Within HSE06 on r2SCAN geometries, an H atom (neighbours Zn at 1.66 Å (which has 3 O), Zn at 1.72 Å (2 O), Zn at 2.11 Å (3 O); nearest O at 2.70 and 2.81 Å) at an O vacancy holding two H (charge 0; as two H on metals; the missing O was bonded to 4 Zn; nearest metals Zn at 1.7 Å, Zn at 1.8 Å, Zn at 2.8 Å, Zn at 2.9 Å and Zn at 3.7 Å) in amorphous Ga-Zn oxide (Ga:Zn = 1:5) (remark: such values missed their lab check, which had only other elements; a learned potential made the glass) is found to have a ²H quadrupole coupling constant C_Q of 0.064 MHz and an EFG asymmetry parameter η of 0.27.

Within r²SCAN, O-vacancy defect near the interface of an amorphous Hf$_{0.5}$Zr$_{0.5}$O$_{2}$ film on amorphous SiO$_{2}$ (at a depth of 5.6 Å in amorphous Hf$_{0.5}$Zr$_{0.5}$O$_{2}$ from interface 1, 3-fold coordinated by Zr) (remark: one site in one model; not converged with the cell's size; the same calculation in HSE06 missed its lab check) is found to have an effective U for charge state 0 of 0.14 eV and an effective U for charge state -1 of 0.22 eV.

Within PBEsol ΔSCF on r2SCAN+rVV10 geometries, an F atom (bonded to C; one of 2 alike) of intact adsorbed CF2 on a-Al$_{2}$O$_{3}$ with OH coverage of 7.2 nm⁻² (adsorbed at an areal density of 0.90/nm²) (remark: not checked against measurements; one small patch, and a learned potential made the glass; the surface is metastable, as it has a lower form; at best metastable, as a reacted form is lower; a bond of the surface opens) is found to have a F 1s XPS chemical shift referenced to the F atom bonded to C in the free CF$_{2}$ molecule of -4.59 eV.

The reaction SiH4(g) → SiH3* + H* (dissociative adsorption; SiH3 goes to the As atom and H to the Ga atom) at two top atoms that surface each other across a trough (bare Ga and bare As) on unpassivated clean GaAs(110) surface (1.35 nm² slab cell) was studied in transition-state theory on RPBE//r2SCAN+rVV10 (remark: r2SCAN+rVV10 missed its lab check on barriers), where its log rate (base 10, s⁻¹ per free site) with the gas at 1 Torr as the initial state, at 400 °C equals -6.0, its log rate (base 10, s⁻¹ per free site) with the gas at 1 Torr as the initial state, at 550 °C equals -4.5 and its log rate (base 10, s⁻¹ per free site) with the gas at 1 Torr as the initial state, at 700 °C equals -3.5.